Computed values

Q: What does DD-PBE0 on HSE06 geometries give for Zn on Ga's site next to Zn on Ga's site in wurtzite GaN (P63mc) (charge -1, spin 1/2, about Cs symmetry)?
A: The integrated spin density summed over all Ga sites is -0.01 electrons, the integrated spin density summed over all N sites is 0.94 electrons and the integrated spin density summed over all Zn sites is 0.08 electrons.

Task: estimate the r2SCAN on HSE06 geometries result for the Sc-Ga pair (Sc_{Hf}–Ga_{Hf}) in ordered Hf0.5Zr0.5O2 (Pc) (spin-1/2 center of approximate C1 symmetry in the -1 charge state, polar o-phase, Hf and Zr ordered on alternate (001) planes) (remark: this charge is never the stable one).
Answer: integrated spin density summed over all Ga sites -0.01 electrons, integrated spin density summed over all Hf sites 0.00 electrons, integrated spin density summed over all O sites 1.03 electrons, integrated spin density summed over all Sc sites -0.01 electrons and integrated spin density summed over all Zr sites -0.02 electrons

Q: What does r2SCAN on HSE06 geometries give for S on O's site in beta-Ga2O3 (C2/m) (charge +3, spin 1/2, on the O site with 3 Ga at a mean 1.91 Å, about C1 symmetry) (remark: this charge is never the stable one)?
A: The integrated spin density summed over all Ga sites is 0.01 electrons, the integrated spin density summed over all O sites is 0.44 electrons and the integrated spin density summed over all S sites is 0.55 electrons.

Task: estimate the PBEsol on HSE06 geometries result for Mg on Ga's site next to Zn on Ga's site in zinc-blende GaP (F-43m) (charge -1, spin 1/2, about Cs symmetry) (remark: probably depends on the cell's size).
Answer: integrated spin density summed over all Ga sites 0.10 electrons, integrated spin density summed over all Mg sites 0.03 electrons, integrated spin density summed over all P sites 0.85 electrons and integrated spin density summed over all Zn sites 0.03 electrons

Q: What does r2SCAN on HSE06 geometries give for the vacancy-Ga pair (Vac_{O}–Ga_{Sn}) in rutile SnO2 (P4_2/mnm) (q = +2, S = 1/2, approximate Cs symmetry)?
A: The integrated spin density summed over all Ga sites is -0.01 electrons, the integrated spin density summed over all O sites is 1.03 electrons and the integrated spin density summed over all Sn sites is -0.02 electrons.

Q: What does r2SCAN on HSE06 geometries give for the Li-Ga pair (Li_{Mg}–Ga_{Mg}) in magnesium oxide (MgO) (defect charge -1, electron spin 1/2, point symmetry close to C_2v) (remark: this charge is never the stable one)?
A: The integrated spin density summed over all Ga sites is 0.39 electrons, the integrated spin density summed over all Li sites is 0.00 electrons, the integrated spin density summed over all Mg sites is 0.10 electrons and the integrated spin density summed over all O sites is 0.51 electrons.